formula & space group & case & theory & remark & calculated VBM–CBM gap [eV] \\
\hline
SnSi₃O₈ & P2/m & - & AM05 & - & 2.88 \\
Cs₂SrCdCl₆ & Fm-3m & +1.6% biaxial (110) strain at constant perpendicular cell length & DD-PBE0 & - & 7.29 \\
NbAgCo2Ni2 & Imm2 & - & HSE & - & 0.00 \\
Ti2Ge & Fmmm & - & r²SCAN & - & 0.00 \\
Ba3In3Ge2SbO14 & P321 & - & r²SCAN & - & 3.21 \\
VPd₃ & Pm-3m & under biaxial strain of +0.8% in the (111) plane & HSE & not the ground state & 0.00 \\
BeNa₂I₃Br & Cm & - & r²SCAN & - & 4.54 \\
Al5N2P3 & R3m & -1.6% uniaxial strain along [11-20] & HSE & - & 0.43 \\
SrAg₆F₈ & R-3 & [1-100] axis strained uniaxially by -3% & HSE & - & 2.25 \\
Mg₃HgS₃Te & Pmm2 & - & LDA & - & 1.02 \\
Sr₃PbO₄ & Amm2 & - & evGW0@r²SCAN & - & 2.94 \\
Li₂RbPSeS₃ & Cm & - & TASK & - & 3.33 \\